Computed values

Cu3Ag2Ge in R-3m, no. 166 by PET-OMat-S (machine-learned potential) -> lowest optical phonon at the zone centre (negative if imaginary) 52.22 cm⁻¹
ordered In0.2Ga0.2Al0.6P in Imm2, no. 44, -1% (001) biaxial strain by PBEsol -> lowest optical phonon at the zone centre (negative if imaginary) 62.50 cm⁻¹, mean electronic relative permittivity 9.216, long-wavelength refractive index (mean over directions) 3.036
Al4In3P4As3 in R3m, no. 160, at the lattice parameters of In3Al4P4Sb3 by PET-OMat-S (machine-learned potential) -> lowest optical phonon at the zone centre (negative if imaginary) 31.19 cm⁻¹
ordered Sn0.25Ge0.5Si0.25O2 in P-4, no. 81 by MACE-MPA-0 (machine-learned potential) -> lowest optical phonon at the zone centre (negative if imaginary) 29.72 cm⁻¹
Zr8Co2NiPt in P422 by PBEsol -> lowest optical phonon at the zone centre (negative if imaginary) 77.22 cm⁻¹
cubic perovskite RuBaO3 in Pm-3m, no. 221 by PBEsol -> lowest optical phonon at the zone centre (negative if imaginary) 141.4 cm⁻¹
MgSr2BaTe4 in Cmmm, no. 65 by PBEsol -> lowest optical phonon at the zone centre (negative if imaginary) 44.58 cm⁻¹, mean electronic relative permittivity 6.996, long-wavelength refractive index (mean over directions) 2.645
KPN2 in Fd-3m, no. 227 by GAM -> lowest optical phonon at the zone centre (negative if imaginary) -216.7 cm⁻¹, mean electronic relative permittivity 4.111, long-wavelength refractive index (mean over directions) 2.027, birefringence (extraordinary less ordinary index) 0.000
Ba2CuZn in R3m by HSE06 -> lowest optical phonon at the zone centre (negative if imaginary) 37.28 cm⁻¹
PdPtMgGe in Pmmm, no. 47 by MACE-MPA-0 (machine-learned potential) -> lowest optical phonon at the zone centre (negative if imaginary) 36.52 cm⁻¹
ordered LiIn0.5Al0.5SSe in P1, no. 1 by MACE-MPA-0 (machine-learned potential) -> lowest optical phonon at the zone centre (negative if imaginary) 79.20 cm⁻¹
HfPt3 in Pm-3m, on the lattice of VPt3 by r2SCAN -> lowest optical phonon at the zone centre (negative if imaginary) 140.4 cm⁻¹